DFT results

formula	case	functional	remark	lowest principal static permittivity	middle principal static permittivity	highest principal static permittivity
anatase modification of TiO2	(112) film at +0.5% biaxial strain, space group C2/c, the ideal anatase cell's axes a ≤ b, single domain at 0 K and fixed strain	LDA	the same calculation in r2SCAN+rVV10 missed its lab check	27.7	53.2	55.4
oxygen-deficient Al-doped rutile TiO2 (2 Ti-site Al and 1 O vacancy in 16 f.u.)	lowest arrangement found, (001) film at +2% biaxial strain, space group Cm, the ideal rutile cell's axes a ≤ b, single domain at 0 K and fixed strain	PBEsol	the same calculation in r2SCAN+rVV10 missed its lab check; the rutile cell can't hold a distortion that may lower it; a very soft mode makes the permittivity uncertain normal to the film; the cell is polar, so this may be a frozen ferroelectric's response; undoped rutile TiO2 comes out much too soft	95.5	101	630
oxygen-deficient Al-doped rutile TiO2 (2 Ti-site Al and 1 O vacancy in 8 f.u.)	lowest arrangement found, (110) film at +2% biaxial strain, space group Cm, the ideal rutile cell's axes a ≤ b, single domain at 0 K and fixed strain	LDA	the same calculation in r2SCAN+rVV10 missed its lab check; the cell is polar, so this may be a frozen ferroelectric's response; undoped rutile TiO2 comes out much too soft	44.5	47.8	88.6
perovskite SrTiO3 with 1 Mg for Ti and 2 La for Sr in 4 formula units	lowest arrangement found, stress-free, space group P1, pseudocubic axes a ≤ b ≤ c, single domain at 0 K and fixed strain	LDA	the same calculation in r2SCAN+rVV10 missed its lab check; the cell is polar, so this may be a frozen ferroelectric's response; omits the quantum motion that keeps real SrTiO3 non-polar	53.0	68.1	99.9